Computed values

crystal & symmetry & theory & remark & bulk modulus [GPa] \\
\hline
InAl3SbAs3 & P3m1 & PET-MAD-S 1.6 (machine-learned potential) & - & 61 \\
monoclinic Co$_{5}$Ru$_{2}$ & C2/m & SevenNet-0 (machine-learned potential) & - & 217 \\
K5AuBi2 & R-3m & GGA-PBEsol & - & 16 \\
TlHO & P-1 & rev-vdW-DF2 & - & 19 \\
Pt2CuZn & I4/mmm & GGA-PBEsol & - & 214 \\
orthorhombic iron(II) selenate & Cmcm & CHGNet 0.3.0 (machine-learned potential) & not the ground state; doubtful: it relaxed to a cell whose proportions differ from the given one's by over 8% & 63 \\
monoclinic AgLa$_{4}$S$_{7}$ & C2/m & SevenNet-0 (machine-learned potential) & - & 63 \\
Ta3Pd2PtIn3 & P-62m & GGA-PBEsol & - & 178 \\